Computed values

ordered KSe0.75S0.25 in No. 156 was studied in DFT (LDA), where its electron band mass equals 0.44 m_e.
wolframite-type magnesium molybdate was studied in DFT (r2SCAN), where its electron band mass equals 1.81 m_e.
Within r²SCAN+D4+SOC, NaCu2PSe4 in I-42m is found to have an electron band mass of 0.19 m_e.
Cd2HgZnS4 in No. 25 was studied in DFT (r2SCAN), where its electron band mass equals 0.13 m_e.
HgZn3TeS3 in No. 8 was studied in r²SCAN+D3(BJ), where its electron band mass equals 0.14 m_e.
YTeBr in No. 129 was studied in DFT (LDA), where its electron band mass equals 0.42 m_e.
NaAsTe2 in No. 160 was studied in AK13, where its electron band mass equals 0.22 m_e.
Within HLE17, SrPb3S4 in No. 65 (remark: doubtful) is found to have an electron band mass of 0.25 m_e.
Li2SiO3 (lithium metasilicate) in No. 9 was studied in TASK, where its electron band mass equals 0.62 m_e.
Within r²SCAN+rVV10, GaSiIO6 in P312 is found to have an electron band mass of 0.51 m_e.
MgCd2ZnTe4 in No. 25 was studied in WC, where its electron band mass equals 0.10 m_e.
Within DFT-PBEsol, Ca2AlGaNb2O10 in No. 5 is found to have an electron band mass of 0.99 m_e.